Calculated properties

Task: estimate the r²SCAN+rVV10 result for SnSb2Te4 (R-3m) (+2.4% biaxial strain in the (0001) plane, other dimensions held).
Answer: min. optical phonon freq. at Γ (imag. as negative) 20.01 cm-1

Q: What does r²SCAN+SOC give for NaBaAs (F-43m)?
A: The cell volume per atom is 35.0 Å3/atom.

Q: What does DFT-LDA give for CdMg7O8 (P3m1)?
A: The average electronic part of the relative permittivity is 3.266, the directionally averaged long-wavelength refractive index is 1.807 and the birefringence (ne − no) is 0.032.

Task: estimate the HSE06 hybrid DFT result for TiNiSi4 (R-3m).
Answer: DOS within ~0.2 eV of EF 0.249 states/eV per atom

Q: What does OFR2 give for TiNbZn2 (P4/mmm) (+1% uniaxial strain along [100])?
A: The DOS within ~0.2 eV of EF is 0.649 states/eV per atom, the mean Fermi velocity ⟨vF⟩ is 3.954 10⁵ m/s, the strain energy per atom is 0.749 meV atom⁻¹ and the axial stress under uniaxial loading (tensile positive) is 1.288 GPa.

Task: estimate the PET-OMat-S (machine-learned potential) result for Mg2Os2P (P4/mbm).
Answer: E_f -0.17 eV/atom

Task: estimate the rVV10 result for CuNiCrS4 (I222).
Answer: DOS within ~0.4 eV of EF 0.607 states/eV per atom, maximum zone-centre vibrational frequency of the computational cell 460.2 cm-1 and mixing enthalpy with respect to I-42m Cu2CrS4 and I-42m Ni2CrS4 5.712 meV atom⁻¹

Task: estimate the DFT (PBEsol) result for Ba4Li3AgSb4 (Imm2).
Answer: E_f -0.93 eV/atom

Q: What does PBEsol+D3(BJ) give for KAgCdSeS (P-1) (remark: doubtful: it relaxed to a cell whose proportions differ from the given one's by over 8%)?
A: The E_f is -0.63 eV/atom.

Q: What does DFT (PBEsol) give for GaAl2Sb3 (Imm2)?
A: The shear sound speed (polycrystalline) is 2.519 km s⁻¹ and the Debye temperature from elastic constants is 271.2 K.

Task: estimate the HSE06 hybrid DFT result for Nb4Mn (I4/m) (+3% biaxial strain in the (001) plane, other dimensions held).
Answer: min. optical phonon freq. at Γ (imag. as negative) 142.0 cm-1

Task: estimate the r2SCAN meta-GGA result for Mg3Y6Cu2Ni (Cmmm) (+0.5% biaxial strain in the (010) plane).
Answer: longest Ni bond length in the first coordination shell 2.962 Å and lattice strain Δd/d0 of the (010) planes -0.462 %

Task: estimate the r²SCAN+D3(BJ) result for cadmium gallate spinel.
Answer: cell volume per atom 11.3 Å3/atom

Q: What does r2SCAN meta-GGA give for Ti3Mo3Ge2Si (P-62m) (-2% uniaxial strain along [0001])?
A: The DOS within ~0.2 eV of EF is 0.705 states/eV per atom, the strain energy per atom is 4.260 meV atom⁻¹ and the axial stress under uniaxial loading (tensile positive) is -4.585 GPa.

Task: estimate the HISS result for Cs3F2Br (P-3m1) (on the lattice of Cs3F2Cl).
Answer: calculated band gap 6.10 eV

Task: estimate the DFT (PBEsol) result for BaPtCuZn (R3m) (remark: doubtful).
Answer: mean Fermi velocity ⟨vF⟩ 4.670 10⁵ m/s